{"compound": "Rh2ZnSn4", "space_group": "R-3m", "method": "PBEsol", "cell volume per atom [Å^3/atom]": 20.5}
{"compound": "Au3Ag2In2", "space_group": "C2/m", "method": "PET-MAD-S 1.6 (machine-learned potential)", "cell volume per atom [Å^3/atom]": 18.8}
{"compound": "rhombohedral AgAlLa₄Zn₂", "space_group": "R3̄m, rhombohedral", "method": "PET-MAD-S 1.6 (machine-learned potential)", "cell volume per atom [Å^3/atom]": 27.0}
{"compound": "monoclinic CuO₃V", "space_group": "Cm, monoclinic", "method": "PBEsol", "cell volume per atom [Å^3/atom]": 14.9}
{"compound": "cubic MgPdRhZn", "space_group": "F4̄3m, cubic", "method": "r²SCAN", "cell volume per atom [Å^3/atom]": 14.2}
{"compound": "orthorhombic ordered FeIn₀.₁₂₅Ga₀.₁₂₅Al₀.₇₅", "space_group": "Fmmm, orthorhombic", "method": "PET-OMat-S (machine-learned potential)", "cell volume per atom [Å^3/atom]": 12.4}
{"compound": "monoclinic ordered Ba₀.₅Sr₁.₅LaO₃", "space_group": "C2, monoclinic", "method": "MACE-MPA-0 (machine-learned potential)", "cell volume per atom [Å^3/atom]": 18.8}
{"compound": "trigonal F₁₈Li₆Si₂Sn", "space_group": "P3, trigonal", "method": "r²SCAN", "cell volume per atom [Å^3/atom]": 10.2}
{"compound": "monoclinic Ge₅SiV₃", "space_group": "C2, monoclinic", "method": "r²SCAN", "cell volume per atom [Å^3/atom]": 14.1}
{"compound": "tetragonal Ag₃Te", "space_group": "I4/mmm, tetragonal", "method": "PBEsol", "cell volume per atom [Å^3/atom]": 19.3}
{"compound": "MoWPt4", "space_group": "C2/m", "method": "PBEsol", "cell volume per atom [Å^3/atom]": 14.9}
{"compound": "Sn2Pb2HgSe5", "space_group": "Cm", "method": "MACE-MPA-0 (machine-learned potential)", "remark": "doubtful: the cells may differ in a second way, such as a distortion that only some of them made, so their differences needn't come from the stated change", "cell volume per atom [Å^3/atom]": 28.2}